First-principles data

According to r2SCAN+SOC, AgCd3 [#65] has a density of states within about 0.4 eV of the Fermi level of 0.303 states/eV per atom.
At the SevenNet-l3i5 (machine-learned potential) level, PbSnGeCSi8 [#1] shows a formation energy of 0.26 eV per atom.
According to rev-vdW-DF2+SOC, CrRh2Sn [I4/mmm] (-1% uniaxial strain along [110]) has a density of states within about 0.4 eV of the Fermi level of 0.603 states/eV per atom, a largest spin moment on one atom of 2.766 μB and a largest orbital moment on one atom, in size of 0.019 μB.
According to rigid-ion Morse (force field), Zn2MgO3 [#71] has an energy relative to the Imm2 structure of -102.8 meV/atom.
At the PET-MAD-S 1.6 (machine-learned potential) level, Ti3N2 [#160] shows a volume of 11.3 Å³ per atom.
According to HSE12s, AlSe [R3m] has a computed band gap of 1.83 eV.
According to r2SCAN+D3(BJ), V2S [#129] has a lattice constant a of 3.064 Å, a lattice constant c of 8.812 Å, a density of 5.378 g/cm³, a mean distance to the nearest neighbour of 2.396 Å and a mean distance from S to its 5 nearest neighbours of 2.382 Å.
According to HSE06+BSE, YBO3 [P21/m] (on the lattice of LaBO3) has a binding energy of the lowest direct exciton of 0.832 eV, an energy of the lowest bright exciton of 5.425 eV and a refractive index at 589 nm with excitons of 1.932.